Cu2InAl3 (space group Fmm2), (1 1 0) surface plane, 6.5 Å thick by DFT (PBEsol) → work function Φ 4.45 eV
zinc blende TaC, (1 1 0) surface plane, 3.4 Å thick by r²SCAN+SOC → work function Φ 4.45 eV [experiment: TaC (Fm-3m): work function 3.8 eV]
δ-TaNi3, (1 0 0) surface plane, 6.3 Å thick by vdW-DF-cx → work function Φ 4.52 eV
Ti, thin film exposing the (10-10) face, around 10 Å in thickness by DFT (PBEsol) → work function Φ 3.93 eV
Ni, thin film exposing the (11-20) face, around 8 Å in thickness by DFT-LDA → work function Φ 4.87 eV
HgGeSe2 (space group Pmn21), (100) surface, 5.9 Å film by PW91 → work function Φ 5.42 eV
rock-salt ZrC (space group Fm-3m), (110) surface, 11.6 Å film by DFT (PBEsol) → work function Φ 3.52 eV [experiment: ZrC (Fm-3m): work function 3.8 eV]
Sc2BC2, (110) film, about 9 Å thick, with Ga for the outermost Sc by DFT (PBEsol) → work function Φ 4.97 eV
WP2 (space group Cmc21), (010) surface, 16.7 Å film by DFT (PBEsol) → work function Φ 4.96 eV
ZrVC2 (space group R-3m), (10-10) surface plane, 5.4 Å thick by r2SCAN meta-GGA → work function Φ 3.80 eV
TaW6 (space group C2/m), (0 0 1) surface plane, 21.1 Å thick by DFT (PBE) → work function Φ 3.51 eV
Ag2Cu, thin film exposing the (0001) face, approx. thickness: 13 Å, orientation: {111} (parent cubic basis), substitution: Cd for outermost Ag by DFT-LDA (remark: doubtful: the k-mesh, or the interpolation on it, may be too coarse) → work function Φ 4.54 eV